Computed values

| Formula | Space group | Case | Functional | Remark | Result |
|---|---|---|---|---|---|
| hafnium zirconium platinum antimonide (Hf3Zr3PtSb2) | P-62m | ε_biax = +2% in the (0001) plane, all other strains zero | PET-OMat-S (machine-learned potential) | - | E_strained − E_unstrained 13.67 meV atom⁻¹; average in-plane stress (σ_xx + σ_yy)/2 (tensile > 0) 4.800 GPa |
| Nd-Ni-Al compound NdNiAl2 | Cmcm | -2% strain applied along the [001] axis | DFT (PBEsol) | doubtful: the cells may be in different spin or electronic states, so their differences needn't come from the stated change | E_strained − E_unstrained -7.816 meV atom⁻¹ |
| iridium cobalt palladium silicide (Ir2CoPdSi2) | P3m1 | -3% equibiaxial strain in (0001) | PET-OMat-S (machine-learned potential) | - | E_strained − E_unstrained 27.72 meV atom⁻¹; average in-plane stress (σ_xx + σ_yy)/2 (tensile > 0) -10.86 GPa |
| InGa4P3Sb2 | Imm2 | +1.6% strain applied along the [001] axis | DFT (PBEsol) | - | E_strained − E_unstrained 1.294 meV atom⁻¹; uniaxial stress (+ tensile, − compressive) 1.143 GPa |
| C4H8N2O2Se | P-1 | ε_biax = +1% in the (010) plane, all other strains zero | r2SCAN+D3(BJ) | - | E_strained − E_unstrained 0.202 meV atom⁻¹; average in-plane stress (σ_xx + σ_yy)/2 (tensile > 0) 0.331 GPa |
| stannite-type Cu2HgSnTe4 | - | -1.5% equibiaxial strain in (100) | PET-MAD-S 1.6+D3(BJ) (machine-learned potential) | - | E_strained − E_unstrained 1.963 meV atom⁻¹; average in-plane stress (σ_xx + σ_yy)/2 (tensile > 0) -0.724 GPa |
| silver bismuth oxide (Ag5BiO5) | C2/m | ε_biax = +1.6% in the (001) plane, all other strains zero | MACE-MPA-0 (machine-learned potential) | - | E_strained − E_unstrained 3.203 meV atom⁻¹; average in-plane stress (σ_xx + σ_yy)/2 (tensile > 0) 1.964 GPa |
| CaTiIrAl | P4/nmm | -0.5% biaxial strain in the (110) plane | SCAN+rVV10 | - | E_strained − E_unstrained 0.696 meV atom⁻¹; average in-plane stress (σ_xx + σ_yy)/2 (tensile > 0) -1.156 GPa |
| Sr-Cu compound SrCu | R-3m | ε_biax = +1.5% in the (0001) plane, all other strains zero | PET-OMat-S (machine-learned potential) | - | E_strained − E_unstrained 3.080 meV atom⁻¹; average in-plane stress (σ_xx + σ_yy)/2 (tensile > 0) 1.011 GPa |
| scandium gallium fluoride (Sc2GaF9) | P-3m1 | -2.4% strain applied along the [0001] axis | DFT (r2SCAN) | - | E_strained − E_unstrained 1.952 meV atom⁻¹; uniaxial stress (+ tensile, − compressive) -1.526 GPa |
| hafnium titanium nickel silicide (HfTiNi2Si2) | R3m | -1.5% equibiaxial strain in (0001) | MACE-MPA-0+D3(BJ) (machine-learned potential) | - | E_strained − E_unstrained 6.439 meV atom⁻¹; average in-plane stress (σ_xx + σ_yy)/2 (tensile > 0) -4.725 GPa |
| In2Ga3P4Sb | R3m | -1.5% strain applied along the [11-20] axis | DFT (PBEsol) | - | E_strained − E_unstrained 1.353 meV atom⁻¹; uniaxial stress (+ tensile, − compressive) -1.340 GPa |
| rock-salt rubidium fluoride | - | +2% strain applied along the [110] axis | PET-OMat-S+D3(BJ) (machine-learned potential) | - | E_strained − E_unstrained 0.844 meV atom⁻¹; uniaxial stress (+ tensile, − compressive) 0.610 GPa |
| Pd2In3 | P-3m1 | -3% biaxial strain in the (10-10) plane, other dimensions held | DFT (PBEsol) | doubtful | E_strained − E_unstrained 31.63 meV atom⁻¹ |
| yttrium scandium aluminum nitride (Y3Sc3Al2N8) | R3m | +1.5% strain applied along the [1-100] axis | DFT (PBEsol) | - | E_strained − E_unstrained 2.235 meV atom⁻¹; uniaxial stress (+ tensile, − compressive) 4.039 GPa |
| zirconium tantalum molybdenum carbide (ZrTa2Mo2C5) | C2/m | +3% equibiaxial strain in (100) | PET-OMat-S (machine-learned potential) | - | E_strained − E_unstrained 33.79 meV atom⁻¹; average in-plane stress (σ_xx + σ_yy)/2 (tensile > 0) 15.12 GPa |
| alpha-cristobalite silica | - | +2.25% shear, axes [001] and [100] | Vashishta (force field) | - | E_strained − E_unstrained 0.668 meV atom⁻¹; τ 0.697 GPa |
| scheelite SrWO4 | I41/a | +3% uniaxial strain along [110] | DFT (r2SCAN) | - | E_strained − E_unstrained 3.746 meV atom⁻¹; uniaxial stress (+ tensile, − compressive) 2.720 GPa |
| hafnium cobalt germanide (HfCo6Ge6) | P6/mmm | +0.8% equibiaxial strain in (10-10) | PET-MAD-S 1.6 (machine-learned potential) | - | E_strained − E_unstrained 1.947 meV atom⁻¹; average in-plane stress (σ_xx + σ_yy)/2 (tensile > 0) 2.995 GPa |
| Ge6Se5Te | C2/m | +3% [100] uniaxial strain, lateral dimensions fixed | DFT (r2SCAN) | - | E_strained − E_unstrained 4.350 meV atom⁻¹; uniaxial stress (+ tensile, − compressive) 1.879 GPa |
| V5Pd | C2/m | -0.75% biaxial strain in the (001) plane | MEAM (force field) | doubtful: it relaxed to a cell whose proportions differ from the given one's by over 8% | E_strained − E_unstrained 1.152 meV atom⁻¹; average in-plane stress (σ_xx + σ_yy)/2 (tensile > 0) -1.766 GPa |
| calcium nickel oxide (Ca2Ni2O5) | P4/mmm | +2.4% equibiaxial strain in (110) | HSEsol | - | E_strained − E_unstrained 12.23 meV atom⁻¹; average in-plane stress (σ_xx + σ_yy)/2 (tensile > 0) 7.474 GPa |
| rock-salt zinc oxide | - | -0.75% strain applied along the [001] axis | DFT (r2SCAN) | - | E_strained − E_unstrained 0.246 meV atom⁻¹; uniaxial stress (+ tensile, − compressive) -1.097 GPa |
| HfS2Br2 | C2/m | +1.5% biaxial strain in the (001) plane | rev-vdW-DF2 | - | E_strained − E_unstrained 3.046 meV atom⁻¹; average in-plane stress (σ_xx + σ_yy)/2 (tensile > 0) 1.271 GPa |
| Y-Ni-Zn-Al compound Y3NiZn2Al3 | P-62m | -1% strain applied along the [0001] axis | MACE-MPA-0 (machine-learned potential) | - | E_strained − E_unstrained 0.453 meV atom⁻¹; uniaxial stress (+ tensile, − compressive) -0.715 GPa |
| Fe5Ge | P-3m1 | +1% biaxial strain in the (11-20) plane | DFT (PBEsol) | doubtful | E_strained − E_unstrained 2.617 meV atom⁻¹ |
| hafnium zirconium nitride (Hf4ZrN4) | I4/m | -1% equibiaxial strain in (001) | DFT (PBEsol) | - | E_strained − E_unstrained 3.711 meV atom⁻¹; average in-plane stress (σ_xx + σ_yy)/2 (tensile > 0) -4.474 GPa |
| Sc2IrNi2Pt | C2/c | +3.38% shear strain between [001] and [010] | PET-OMat-S (machine-learned potential) | - | E_strained − E_unstrained 4.107 meV atom⁻¹; τ 2.501 GPa |
| indium sulfide (In3S4) | Fd-3m | -2% equibiaxial strain in (001) | DFT (r2SCAN) | doubtful | E_strained − E_unstrained 3.488 meV atom⁻¹ |
| Zr2InN MAX phase | - | -0.5% strain applied along the [0001] axis | CHGNet 0.3.0 (machine-learned potential) | - | E_strained − E_unstrained 0.099 meV atom⁻¹; uniaxial stress (+ tensile, − compressive) -0.378 GPa |
| Ca4Sb2S | I-42d | -0.5% equibiaxial strain in (001) | DFT (r2SCAN) | - | E_strained − E_unstrained 0.508 meV atom⁻¹; average in-plane stress (σ_xx + σ_yy)/2 (tensile > 0) -0.512 GPa |
| platinum zinc germanide (PtZn2Ge) | P63/mmc | +3% equibiaxial strain in (0001) | PET-OMat-S (machine-learned potential) | - | E_strained − E_unstrained 20.70 meV atom⁻¹; average in-plane stress (σ_xx + σ_yy)/2 (tensile > 0) 6.213 GPa |